formula, space group, system, method, remark, result
amorphous indium-gallium oxide (3:1 In:Ga), -, "In atom (bonded to 5 O and 1 H; to 5 O without the defect; 2.25 Å from the defect) at interstitial H (charge -1; as H on metal; nearest metals Ga at 1.7 Å, In at 2.3 Å, Ga at 2.9 Å, Ga at 3.2 Å and In at 3.3 Å)", r²SCAN, "such values missed their lab check, which had only other elements; a learned potential made the glass; usually not the lowest form at this charge", quadrupole coupling C_Q of ¹¹⁵In -119 MHz; field-gradient asymmetry η 0.73
Ga vacancy (V_Ga) near the Al2O3/Ga-terminated GaAs(001) interface, -, "3.2 Å into the GaAs from interface 1, the upper cation-terminated (001) face of GaAs against Al2O3, at a site bonded to 4 As, Fermi level at the VBM of GaAs, against α-Ga", HISS, one site in one model; includes a wider rearrangement of the stack; the defect moves or rebonds away from this site; not converged with the cell's size; a hybrid's energy for a metal is a doubtful reference; not checked against measurements, formation energy (charge +3) 0.58 eV; formation energy (charge +2) 1.06 eV; formation energy (charge +1) 1.42 eV
wurtzite GaN, P63mc, "Rh on Ga's site, charge 0, spin 1, about C3v symmetry, nucleus: N with 4 Ga at 1.94 to 1.95 Å, 4.93 Å from the atom with the most spin, mean of 6 alike", DD-PBE0 on HSE06 geometries, -, isotropic ¹⁴N hyperfine coupling a 1.96 MHz; axial ¹⁴N hyperfine coupling b (A∥ = a + 2b) 0.33 MHz; quadrupole coupling eQVzz/h of ¹⁴N -0.19 MHz; net spin on the atom (in its Voronoi cell) 0.012 electrons
Ti, P63/mmc, Hf on Ti's site, r²SCAN, -, magnetic moment of Hf 0 μB; shortest Hf-Ti distance 2.92 Å
Cu(iPr-amd) adsorbed on Al/Cu-terminated θ-CuAl2(101), -, "iPr-amd: N,N'-diisopropylacetamidinate", RPBE//rev-vdW-DF2, the same calculation in rev-vdW-DF2 missed its lab check on binding energies, harmonic free energy of adsorption at 10 Pa (200 °C) -1.02 eV; harmonic free energy of adsorption at 10 Pa (300 °C) -0.69 eV; harmonic free energy of adsorption at 10 Pa (400 °C) -0.37 eV
outward Si diffusion at Al3Sc(111) (Al/Sc termination), -, "Si_sub → Si_ads at 1.1 atoms nm⁻², minimum-energy sites, subsurface site taken within the first 2.15 Å", rev-vdW-DF2, "not checked against measurements; metastable, as a structure with a displaced host atom lies lower; the saddle leads to a state with a displaced host atom; not the effective barrier, as the route passes a lower minimum that would trap the atom", energy of the saddle point relative to the starting site (without zero-point energy) 0.16 eV
saddle point for the gas-phase RhCl3 + SiH(CH3)3 → RhHCl2 + SiCl(CH3)3 ligand-exchange reaction, -, on the singlet surface, ωB97X-D3(BJ), -, Rh-H Mayer bond order (additional bond between the two reactants) 0.13; total Hirshfeld charge on the first reactant's atoms -0.38 e
"Ti–CH3CH(CH3)O bond scission in surface-bound Ti(CH3CH(CH3)O)4, yielding Ti(CH3CH(CH3)O)3* and CH3CH(CH3)O*, on the Si-terminated (111) facet of C54-phase TiSi2 with 4.4 coadsorbed I atoms per nm²", -, slab cell with a surface area of 1.82 nm², RPBE//rev-vdW-DF2, "the surface itself rearranges; the layer rearranges into a higher form than its reference, and a lower one may exist; only an estimate, as no saddle converged; the reactant is unbound in this method, so this means little", activation barrier from the adsorbed reactant 3.08 eV
uncovered Cu(100) substrate, -, "recoil ejection of Cu from the surface, 6.872 eV recoil of the topmost Cu atom (8 Cu-Cu bonds to the surface) at 25° to the outward normal, random open azimuth, 1.01 nm² supercell, 0 K, one trajectory", r2SCAN molecular dynamics, "may be off, as the trajectory didn't conserve energy well", force pulling the Cu back (at 12.98 fs) 1.13 eV/Å; force pulling the Cu back (at 25.57 fs) 1.24 eV/Å; force pulling the Cu back (at 38.93 fs) 1.45 eV/Å; force pulling the Cu back (at 55.57 fs) 1.53 eV/Å; force pulling the Cu back (at 73.52 fs) 1.58 eV/Å; force pulling the Cu back (at 92.99 fs) 1.39 eV/Å
layer of adsorbed CH3C on the Al/Cu-terminated (001) facet of η2-CuAl (lattice axes ordered b < c < a), -, slab cell with a surface area of 1.23 nm², RPBE//rev-vdW-DF2, not checked against measurements; the surface itself rearranges, "mean formation energy per adsorbate (4.9 per nm², against CH4(g) and H2(g)) 2.80 eV; mean formation energy per adsorbate (5.7 per nm², against CH4(g) and H2(g)) 2.95 eV; mean formation energy per adsorbate (8.1 per nm², against CH4(g) and H2(g)) 3.27 eV; mean formation energy per adsorbate (8.9 per nm², against CH4(g) and H2(g)) 3.49 eV"
monoclinic ZrO2, "P21/c, monoclinic", "point defect N_i, overall spin moment 1 μB when the defect charge is -2, 0 μB when it is -3", HISS, "one charge is never the lowest (negative U); the carrier changes its orbital on the way; such barriers missed their lab check, and real ones can be far lower", classical capture barrier from the configuration-coordinate curves (electron capture at charge -2) 0.15 eV; Marcus capture barrier (electron capture at charge -2) 0.06 eV
Pd3 cluster on Ir(111), -, "lowest total energy among the structures sampled, no cluster-surface reaction", RPBE, the same calculation in r2SCAN+rVV10 missed its lab check; this method wrongly makes the bulk metal magnetic, energy per atom relative to the bulk metal 0.05 eV
amorphous indium-gallium oxide (1:2 In:Ga), -, "O atom (bonded to 3 Ga; 2.11 Å from the defect) at an O vacancy holding one H (charge +1; as H on metal; the missing O was bonded to 1 In and 2 Ga; nearest metals Ga at 1.8 Å, Ga at 1.9 Å, In at 2.1 Å, Ga at 3.0 Å and Ga at 3.3 Å)", HSE06 on r2SCAN geometries, such values missed their lab check; a learned potential made the glass, quadrupole coupling C_Q of ¹⁷O 4.92 MHz
BAs (F-43m) with 3.12% of the As atoms replaced by C (1.1×10²¹ cm⁻³), -, "non-SOC calculation, ordered array of neutral impurities, host at its undoped r2SCAN lattice constants", TASK on r2SCAN geometries, not checked against measurements, "band velocity relative to the undoped band's (corrected for the array's band folding, at the Fermi surface) 0.99; spectral weight kept by the unfolded band (at the Fermi surface) 97 %; share of the band on C (at the Fermi surface) 1.7 %; share of the band on the replaced atom before doping (at the Fermi surface) 1.8 %"
CH3CCHC(CH3)O(ads) → CH3CCHCCH3(ads) + O(ads) on CoSi2(110) with mixed Co/Si termination, -, -, RPBE//rev-vdW-DF2, not checked against measurements, reaction energy (each species adsorbed separately) -1.53 eV
"Y-doped wurtzite AlN with Y on 25% of cation sites, filling adjacent (0001) planes one after another", -, "free of stress, Al36Y12N48 per cell, coherent 180° polarization switching through the hexagonal layered form", r²SCAN, the same calculation in r2SCAN+rVV10 missed its lab check; real films switch at far lower fields, intrinsic coercive field from the path's steepest slope (forward) 37.6 MV/cm; intrinsic coercive field from the path's steepest slope (backward) 37.8 MV/cm
bare AlN(10-10), -, "Si atom (in H4Si2; bonded to 2 H and Si, and to N of the surface; one of 2 alike) of reacted Si2H6 (split into H4Si2 (on N) and 2 × H (on Al)), coverage 1.08 per nm²", PBEsol ΔSCF on r2SCAN+rVV10 geometries, not checked against measurements; other products may be lower, core-level Si 2p3/2 binding-energy shift (relative to Si bonded to 3 H and Si in gaseous Si2H6) -0.47 eV
a-In–Ga–Zn–O with cation ratio In:Ga:Zn = 3:1:1, -, "14 O atoms (those within 4 Å of the defect) at an O vacancy holding one H (charge -1; as H on metal; the missing O was bonded to 2 In and 2 Zn; nearest metals Zn at 1.7 Å, Zn at 1.9 Å, In at 2.4 Å, Zn at 2.5 Å and Ga at 3.2 Å)", r²SCAN, "not checked against measurements; a learned potential made the glass; it may ionize in a larger cell; metals trap two of the electrons, and in HSE06 such forms are almost never as stable as charge +1; includes a lasting rearrangement of the glass; without the cell's charged background, about 0.2 eV higher per unit of positive charge", mean initial-state O 1s binding-energy shift (relative to the same atoms without the defect) 0.02 eV
"α-cristobalite SiO2(101) with 4.9 F per nm², then modified (O replaced by 2 F: 3.7 per nm²)", -, "recoil ejection of SiF3 from the surface, 1.63 nm² cell, 0 K, initial velocity along the outward normal given to the whole SiF3 unit, which is anchored by 1 Si-O bond and whose Si sits 1.02 Å below the top atom", r2SCAN molecular dynamics, not checked against measurements, outward kinetic energy left to the SiF3O once it has escaped (estimated after a recoil of 10.96 eV) 0.17 eV; outward kinetic energy left to the SiF3O once it has escaped (estimated after a recoil of 11.56 eV) 0.22 eV
sinoite (Si2N2O), -, "vanadium incorporated on the Si sublattice, defect charge of +1", r²SCAN, -, Bader charge of O (one atom 1.7 Å from the defect's centre) -1.28 e; Bader charge of N (mean over 3 atoms 1.8 Å from the defect's centre) -1.86 e; Bader charge of Si (mean over 4 atoms 3.0 Å from the defect's centre) 3.13 e; Bader charge of Si (mean over 2 atoms 3.1 Å from the defect's centre) 3.12 e; Bader charge of N (mean over 2 atoms 3.2 Å from the defect's centre) -2.30 e; Bader charge of Si (one atom 3.3 Å from the defect's centre) 3.12 e
Rh, "Fm-3m, cubic", "N adatom on the (111) surface, unreconstructed stepped (332) surface, 12.3 Å wide terraces, close-packed B steps with triangular microfacets, N adsorbed in fcc hollows at the terrace center every 8.0 Å parallel to the step, each bound to 3 terrace Rh", GGA-PBEsol, -, height above the unrelaxed terrace 1.11 Å; shortest N-Rh distance 1.89 Å
N on O's site near the interface of amorphous HfO2 on amorphous InGaZn4O7, -, "1.9 Å into the amorphous InGaZn4O7 from interface 2, at a site bonded to 1 Ga + 1 In + 2 Zn", HSE, one site in one model; includes a wider rearrangement of the stack; not converged with the cell's size; this method missed its lab check, effective correlation energy U (charge +2) -1.72 eV; effective correlation energy U (charge +1) -0.41 eV; effective correlation energy U (charge 0) 0.41 eV
bare (0001)-oriented Ru, -, "band of the torsion of CH3 bonded to three Ru (mixed with the rock of CH3 bonded to three Ru; 3 modes per cell) at the reacting site after the step AlMe2* → AlMe* + Me* (earlier: AlMe3 monomer dissociates at its bond to Me), 1.0 nm² per periodic cell", r2SCAN+rVV10, "such values missed their lab check in r2SCAN+rVV10; one Me had left the Al atom beforehand, which the equation doesn't show; the product may have lower forms", harmonic wavenumber of the band's lowest mode 468 cm-1; harmonic wavenumber of the band's highest mode 487 cm-1
adsorbate-free wurtzite-type ZnO(10-10), -, "surface O atom (bonded to 3 Zn, and to In of the adsorbate; 0.1 Å above the adsorbate-free surface's top heavy atom; one of 2 alike) beside the adsorbed product of the step InMe3 → InMe2* + Me*, 0.75 nm⁻² coverage", HSE06 ΔSCF on r2SCAN+rVV10 geometries, "its lab check passed, but had no case like this; the product may have lower forms", "core-level O 1s binding energy (from the vacuum level of the adsorbate-free surface, calibrated to one measured line) 534.90 eV; core-level O 1s binding-energy shift (relative to the substrate's own line) -0.47 eV"